First-principles data

S2SnSr in P4/mmm, tetragonal | PET-OMAD-S (machine-learned potential) | Voigt–Reuss–Hill shear modulus: 27.57 GPa | Young's modulus (Voigt–Reuss–Hill average): 70.20 GPa | elastic stiffness constant C11: 87.35 GPa | elastic stiffness constant C12: 50.95 GPa | elastic stiffness constant C13: 14.94 GPa | elastic stiffness constant C33: 128.4 GPa
BiMg2Na3O6 in C2/m, monoclinic | GGA-PBEsol | Voigt–Reuss–Hill shear modulus: 63.14 GPa | Young's modulus (Voigt–Reuss–Hill average): 154.4 GPa | Poisson's ratio (Hill): 0.222 | polycrystalline longitudinal sound velocity: 5.923 km s⁻¹ | shear sound speed (polycrystalline): 3.539 km s⁻¹
Sn2CGe in P-4m2 | PET-OMat-S (machine-learned potential) | Voigt–Reuss–Hill shear modulus: 34.20 GPa | Young's modulus (Voigt–Reuss–Hill average): 87.73 GPa | elastic stiffness constant C11: 111.2 GPa | elastic stiffness constant C12: 43.94 GPa | elastic stiffness constant C13: 49.85 GPa | elastic stiffness constant C33: 96.41 GPa
ordered HgSe0.6Te0.4 in C2/m, monoclinic | PET-OMAD-S (machine-learned potential) | Voigt–Reuss–Hill shear modulus: 21.58 GPa | Young's modulus (Voigt–Reuss–Hill average): 57.26 GPa | Poisson's ratio (Hill): 0.327 | polycrystalline longitudinal sound velocity: 2.877 km s⁻¹ | shear sound speed (polycrystalline): 1.459 km s⁻¹ | Debye temperature (elastic): 167.7 K